Computed values

Task: estimate the a search for surface states (r2SCAN) result for orthorhombic Lu3O7Sb [Cmcm].
Answer: calculated extension of empty surface states into the gap from the conduction band edge 0.79 eV, calculated extent of occupied surface states into the band gap 0.17 eV and calculated combined extension of occupied and unoccupied surface states into the gap 0.96 eV

Task: estimate the a search for surface states (r2SCAN) result for cristobalite-type BO4P [I-4].
Answer: calculated extension of empty surface states into the gap from the conduction band edge 0.04 eV, calculated extent of occupied surface states into the band gap 1.53 eV and calculated combined extension of occupied and unoccupied surface states into the gap 1.57 eV

Q: What does a search for surface states (r2SCAN+rVV10) give for monoclinic ordered CdSnAs1.5P0.5 [C2] (remark: may differ on a face or cut of like energy)?
A: The calculated extension of empty surface states into the gap from the conduction band edge is 0.00 eV, the calculated extent of occupied surface states into the band gap is 0.00 eV and the calculated combined extension of occupied and unoccupied surface states into the gap is 0.00 eV.

Q: What does a search for surface states (r2SCAN) give for tetragonal ordered Mg0.25Zn0.75Se [I-42m] (remark: may differ on a face or cut of like energy)?
A: The calculated extension of empty surface states into the gap from the conduction band edge is 0.00 eV, the calculated extent of occupied surface states into the band gap is 0.02 eV and the calculated combined extension of occupied and unoccupied surface states into the gap is 0.02 eV.

Task: estimate the a search for surface states (r2SCAN) result for anglesite (O4PbS) (remark: may differ on a face or cut of like energy).
Answer: calculated extension of empty surface states into the gap from the conduction band edge 0.00 eV, calculated extent of occupied surface states into the band gap 0.00 eV and calculated combined extension of occupied and unoccupied surface states into the gap 0.00 eV

Task: estimate the a search for surface states (r2SCAN) result for CdCN2 [R-3m].
Answer: calculated extension of empty surface states into the gap from the conduction band edge 0.39 eV, calculated extent of occupied surface states into the band gap 0.26 eV and calculated combined extension of occupied and unoccupied surface states into the gap 0.65 eV

Task: estimate the a search for surface states (r2SCAN+rVV10) result for stannite-type Cu2HgSiTe4 (remark: may differ on a face or cut of like energy; a narrow gap among heavy atoms, without spin-orbit coupling).
Answer: calculated extension of empty surface states into the gap from the conduction band edge 0.00 eV, calculated extent of occupied surface states into the band gap 0.00 eV and calculated combined extension of occupied and unoccupied surface states into the gap 0.00 eV

Q: What does a search for surface states (r2SCAN) give for calcite-type BGaO3?
A: The calculated extension of empty surface states into the gap from the conduction band edge is 0.28 eV, the calculated extent of occupied surface states into the band gap is 0.73 eV and the calculated combined extension of occupied and unoccupied surface states into the gap is 1.01 eV.

Q: What does a search for surface states (r2SCAN) give for pyrochlore Dy2O7Sn2 (remark: 4f levels left out)?
A: The calculated extension of empty surface states into the gap from the conduction band edge is 0.66 eV, the calculated extent of occupied surface states into the band gap is 0.32 eV and the calculated combined extension of occupied and unoccupied surface states into the gap is 0.98 eV.

Q: What does a search for surface states (r2SCAN) give for monoclinic HgO4Sm2 [C2/m] (remark: may differ on a face or cut of like energy; 4f levels left out)?
A: The calculated extension of empty surface states into the gap from the conduction band edge is 0.00 eV, the calculated extent of occupied surface states into the band gap is 0.20 eV and the calculated combined extension of occupied and unoccupied surface states into the gap is 0.20 eV.

Task: estimate the a search for surface states (r2SCAN+rVV10) result for orthorhombic Ga2SrTe4 [Cccm].
Answer: calculated extension of empty surface states into the gap from the conduction band edge 0.00 eV, calculated extent of occupied surface states into the band gap 0.00 eV and calculated combined extension of occupied and unoccupied surface states into the gap 0.00 eV

Q: What does a search for surface states (r2SCAN) give for Er2Ge2O7 [Fd-3m] (remark: may differ on a face or cut of like energy; a learned potential puts a cut that couldn't be used 0.39 J/m² lower; 4f levels left out)?
A: The calculated extension of empty surface states into the gap from the conduction band edge is 0.49 eV, the calculated extent of occupied surface states into the band gap is 0.84 eV and the calculated combined extension of occupied and unoccupied surface states into the gap is 1.33 eV.

Task: estimate the a search for surface states (r2SCAN+rVV10) result for orthorhombic Cu2MgSe4Si [Pmn21].
Answer: calculated extension of empty surface states into the gap from the conduction band edge 0.00 eV, calculated extent of occupied surface states into the band gap 0.00 eV and calculated combined extension of occupied and unoccupied surface states into the gap 0.00 eV

Task: estimate the a search for surface states (r2SCAN) result for triclinic In3O7Ta [P-1] (remark: the crystal distorts in a learned potential).
Answer: calculated extension of empty surface states into the gap from the conduction band edge 0.00 eV, calculated extent of occupied surface states into the band gap 0.21 eV and calculated combined extension of occupied and unoccupied surface states into the gap 0.21 eV

Q: What does a search for surface states (r2SCAN) give for orthorhombic BaCuLaSe3 [Pnma] (remark: may differ on a face or cut of like energy)?
A: The calculated extension of empty surface states into the gap from the conduction band edge is 0.00 eV, the calculated extent of occupied surface states into the band gap is 0.60 eV and the calculated combined extension of occupied and unoccupied surface states into the gap is 0.60 eV.

Q: What does a search for surface states (r2SCAN) give for trigonal ordered Ga0.5Al0.5N [P3m1]?
A: The calculated extension of empty surface states into the gap from the conduction band edge is 0.51 eV, the calculated extent of occupied surface states into the band gap is 0.27 eV and the calculated combined extension of occupied and unoccupied surface states into the gap is 0.78 eV.

Q: What does a search for surface states (r2SCAN) give for PrCd3P3 [P63/mmc] (remark: 4f levels left out)?
A: The calculated extension of empty surface states into the gap from the conduction band edge is 0.00 eV, the calculated extent of occupied surface states into the band gap is 0.08 eV and the calculated combined extension of occupied and unoccupied surface states into the gap is 0.08 eV.

Q: What does a search for surface states (r2SCAN) give for tetragonal Ga2GeTe [I-42d]?
A: The calculated extension of empty surface states into the gap from the conduction band edge is 0.00 eV, the calculated extent of occupied surface states into the band gap is 0.00 eV and the calculated combined extension of occupied and unoccupied surface states into the gap is 0.00 eV.

Q: What does a search for surface states (r2SCAN) give for AlTaO4 [C2/m] (remark: may differ on a face or cut of like energy)?
A: The calculated extension of empty surface states into the gap from the conduction band edge is 0.00 eV, the calculated extent of occupied surface states into the band gap is 0.39 eV and the calculated combined extension of occupied and unoccupied surface states into the gap is 0.39 eV.

Q: What does a search for surface states (r2SCAN) give for orthorhombic LaO3Y (remark: may differ on a face or cut of like energy)?
A: The calculated extension of empty surface states into the gap from the conduction band edge is 0.99 eV, the calculated extent of occupied surface states into the band gap is 0.38 eV and the calculated combined extension of occupied and unoccupied surface states into the gap is 1.38 eV.

Task: estimate the a search for surface states (r2SCAN) result for Cu2GaAlTe4 [I-4] (remark: may differ on a face or cut of like energy).
Answer: calculated extension of empty surface states into the gap from the conduction band edge 0.01 eV, calculated extent of occupied surface states into the band gap 0.00 eV and calculated combined extension of occupied and unoccupied surface states into the gap 0.01 eV

Q: What does a search for surface states (r2SCAN) give for orthorhombic CuSe3TlZr [Cmcm] (remark: a narrow gap among heavy atoms, without spin-orbit coupling)?
A: The calculated extension of empty surface states into the gap from the conduction band edge is 0.02 eV, the calculated extent of occupied surface states into the band gap is 0.04 eV and the calculated combined extension of occupied and unoccupied surface states into the gap is 0.06 eV.

Q: What does a search for surface states (r2SCAN) give for wurtzite AsGa (remark: may differ on a face or cut of like energy)?
A: The calculated extension of empty surface states into the gap from the conduction band edge is 0.00 eV, the calculated extent of occupied surface states into the band gap is 0.00 eV and the calculated combined extension of occupied and unoccupied surface states into the gap is 0.00 eV.

Q: What does a search for surface states (r2SCAN) give for tetragonal As2BeGe [I-42d] (remark: may differ on a face or cut of like energy)?
A: The calculated extension of empty surface states into the gap from the conduction band edge is 0.46 eV, the calculated extent of occupied surface states into the band gap is 0.00 eV and the calculated combined extension of occupied and unoccupied surface states into the gap is 0.46 eV.

Q: What does a search for surface states (r2SCAN) give for chalcopyrite CuGaTe2 [I-42d] (remark: may differ on a face or cut of like energy)?
A: The calculated extension of empty surface states into the gap from the conduction band edge is 0.00 eV, the calculated extent of occupied surface states into the band gap is 0.00 eV and the calculated combined extension of occupied and unoccupied surface states into the gap is 0.00 eV.

Task: estimate the a search for surface states (r2SCAN+rVV10) result for Ag3AsS4 [Pmn21].
Answer: calculated extension of empty surface states into the gap from the conduction band edge 0.00 eV, calculated extent of occupied surface states into the band gap 0.13 eV and calculated combined extension of occupied and unoccupied surface states into the gap 0.13 eV

Task: estimate the a search for surface states (r2SCAN+rVV10) result for monoclinic CdCu2GeS2Te2 [C2] (remark: a narrow gap among heavy atoms, without spin-orbit coupling).
Answer: calculated extension of empty surface states into the gap from the conduction band edge 0.00 eV, calculated extent of occupied surface states into the band gap 0.00 eV and calculated combined extension of occupied and unoccupied surface states into the gap 0.00 eV

Q: What does a search for surface states (r2SCAN) give for tetragonal La2O7Sc2Sr [I4/mmm] (remark: may differ on a face or cut of like energy)?
A: The calculated extension of empty surface states into the gap from the conduction band edge is 0.00 eV, the calculated extent of occupied surface states into the band gap is 0.13 eV and the calculated combined extension of occupied and unoccupied surface states into the gap is 0.14 eV.

Task: estimate the a search for surface states (r2SCAN) result for zinc-blende MgTe.
Answer: calculated extension of empty surface states into the gap from the conduction band edge 0.01 eV, calculated extent of occupied surface states into the band gap 0.00 eV and calculated combined extension of occupied and unoccupied surface states into the gap 0.01 eV

Q: What does a search for surface states (r2SCAN+rVV10) give for monoclinic ordered BeGeAs0.5P1.5 [C2] (remark: may differ on a face or cut of like energy)?
A: The calculated extension of empty surface states into the gap from the conduction band edge is 0.45 eV, the calculated extent of occupied surface states into the band gap is 0.00 eV and the calculated combined extension of occupied and unoccupied surface states into the gap is 0.45 eV.

Q: What does a search for surface states (r2SCAN) give for orthorhombic GeO4PbSr [P212121]?
A: The calculated extension of empty surface states into the gap from the conduction band edge is 0.00 eV, the calculated extent of occupied surface states into the band gap is 0.46 eV and the calculated combined extension of occupied and unoccupied surface states into the gap is 0.47 eV.

Task: estimate the a search for surface states (r2SCAN+rVV10) result for tetragonal Ga4GeSb2Te [I-42m] (remark: may differ on a face or cut of like energy; a narrow gap among heavy atoms, without spin-orbit coupling).
Answer: calculated extension of empty surface states into the gap from the conduction band edge 0.00 eV, calculated extent of occupied surface states into the band gap 0.00 eV and calculated combined extension of occupied and unoccupied surface states into the gap 0.00 eV